DFT results

Q: What does r2SCAN+rVV10 shifted to the HSE06 gap give for Ca2IClF2 (No. 99)?
A: The refractive index at long wavelengths is 1.84, the electronic permittivity is 3.37, the refractive index at 589 nm is 1.87, the birefringence at long wavelengths is 0.051, the birefringence at 589 nm is 0.056 and the Abbe number is 35.

Q: What does r2SCAN shifted to the HSE06 gap give for NaAcO2 (No. 141)?
A: The refractive index at long wavelengths is 1.84, the electronic permittivity is 3.37, the refractive index at 589 nm is 1.87, the birefringence at long wavelengths is 0.037, the birefringence at 589 nm is 0.044 and the Abbe number is 32.